Computed values

Task: estimate the vdW-DF3-opt1 result for SrInClBr2 [P21/m].
Answer: energy of formation -1.89 eV per atom

Q: What does DFT-LDA give for MnS2 [P-3m1] (remark: doubtful)?
A: The energy of formation is -0.62 eV per atom.
Experimentally, MnS2 (hauerite, Pa-3) has a formation enthalpy of -223.8 kJ/mol (298 K).

Q: What does hybrid DFT (HSE06) give for HfRu2Si2 [I4/mmm] (remark: doubtful: it includes the strain energy of another functional's geometry)?
A: The energy of formation is -0.92 eV per atom.

Task: estimate the DFT (r2SCAN) result for Sr2ZnS2F2 [P-4m2].
Answer: energy of formation -2.77 eV per atom

Q: What does DFT (PBEsol) give for NbMoRhAl5 [Pmm2]?
A: The energy of formation is -0.40 eV per atom.

Q: What does r2SCAN-L give for Co2Zn2Ge [P-3m1]?
A: The energy of formation is -0.02 eV per atom.

Task: estimate the PET-MAD-S 1.6 (machine-learned potential) result for Ir4CuPd5 [P2/m].
Answer: energy of formation 0.00 eV per atom

Q: What does DFT (r2SCAN) give for Mg3ZnO4 [Pmm2]?
A: The energy of formation is -2.63 eV per atom.

Task: estimate the DFT (r2SCAN) result for SrNbNO2 [P4mm].
Answer: energy of formation -2.58 eV per atom

Q: What does PET-OMat-S (machine-learned potential) give for Ta2AlSn3 [Fmm2]?
A: The energy of formation is 0.07 eV per atom.

Task: estimate the DFT (PBEsol) result for Zn6Se2Te3S [C2].
Answer: energy of formation -0.28 eV per atom

Task: estimate the revTPSS result for HfSnO4 [I-4m2].
Answer: energy of formation -2.61 eV per atom

Q: What does DFT (PBEsol) give for BaCaCdAs2 [Cmc21]?
A: The energy of formation is -1.00 eV per atom.

Task: estimate the LAK result for InGaAl4N5As [Cm] (remark: doubtful: it includes the strain energy of another functional's geometry).
Answer: energy of formation -0.88 eV per atom

Q: What does PET-MAD-S 1.6 (machine-learned potential) give for Ta2NbSb [P42/mmc]?
A: The energy of formation is -0.22 eV per atom.

Q: What does DFT-LDA give for NiCd2Zn3O6 [R3] (remark: doubtful: it includes the strain energy of another functional's geometry)?
A: The energy of formation is -1.31 eV per atom.

Task: estimate the DFT (r2SCAN) result for CuRhS2 [R-3m].
Answer: energy of formation -0.48 eV per atom

Q: What does rSCAN give for LiAgTa2O6 [R3]?
A: The energy of formation is -2.60 eV per atom.

Q: What does hybrid DFT (HSE06) give for Cd3Sc3Sb3SeS2 [Cm]?
A: The energy of formation is -0.76 eV per atom.

Q: What does DFT (r2SCAN) give for MgHg3ZnS5 [R3m]?
A: The energy of formation is -0.64 eV per atom.

Q: What does hybrid DFT (HSE06) give for Cd3Pt4Zn [I4/mmm]?
A: The energy of formation is -0.51 eV per atom.

Q: What does SG4 give for Sc3B4 [Immm]?
A: The energy of formation is -0.69 eV per atom.

Task: estimate the hybrid DFT (HSE06) result for ScInO2 [P63/mmc].
Answer: energy of formation -2.41 eV per atom

Q: What does DFT-LDA give for CrSe2 [Pa-3] (remark: doubtful: it includes the strain energy of another functional's geometry)?
A: The energy of formation is -0.28 eV per atom.

Q: What does hybrid DFT (HSE06) give for HfCo3 [Pm-3m] (remark: doubtful: the run may have ended in a false, metastable or unconverged electronic or spin state)?
A: The energy of formation is -0.10 eV per atom.

Task: estimate the vdW-DF-cx result for InGa4P3As2 [Imm2] (remark: doubtful: it includes the strain energy of another functional's geometry).
Answer: energy of formation -0.30 eV per atom

Q: What does vdW-DF3-opt2 give for TaMo2Si2C5 [P3m1]?
A: The energy of formation is 0.14 eV per atom.

Q: What does SCAN+rVV10 give for B3N2P [Imm2]?
A: The energy of formation is -0.66 eV per atom.

Task: estimate the DFT (PBEsol) result for LiZrIrSn [F-43m].
Answer: energy of formation -0.80 eV per atom

Task: estimate the hybrid DFT (HSE06) result for AgInSe2O8 [C2/m] (remark: doubtful: it includes the strain energy of another functional's geometry).
Answer: energy of formation -0.83 eV per atom

Q: What does PBEsol+D3(BJ) give for BaHOCl [P63mc] (remark: doubtful: it includes the strain energy of another functional's geometry)?
A: The energy of formation is -2.25 eV per atom.
In the lab, BaCl2Ba(OH)2 (phase not stated) shows a formation enthalpy of -1824.4 kJ/mol (298 K).

Task: estimate the DFT (r2SCAN) result for Na2ScSbSe4 [P2/m].
Answer: energy of formation -1.28 eV per atom